At the rev-vdW-DF2 level, a sheet of MnAlTe4 (P2/m) (2 layers) (remark: doubtful) shows a DOS near E_F (about ±0.2 eV) of 0.450 states/eV per atom. At the r²SCAN level, the (001) surface of Nb5Se4 (I4/m) (5.1 Å film) (remark: doubtful) shows a DOS near E_F (about ±0.2 eV) of 0.576 states/eV per atom. According to PBEsol, the (110) surface of TiNb2CN2 (I4/mmm) (4.3 Å film) (remark: doubtful) has a DOS near E_F (about ±0.2 eV) of 0.526 states/eV per atom. According to PBEsol, the (11-20) surface of LaRhGa (P63/mmc) (6.5 Å film) (remark: doubtful: the cell's symmetry or starting geometry may have kept it from a lower structure) has a DOS near E_F (about ±0.2 eV) of 0.947 states/eV per atom.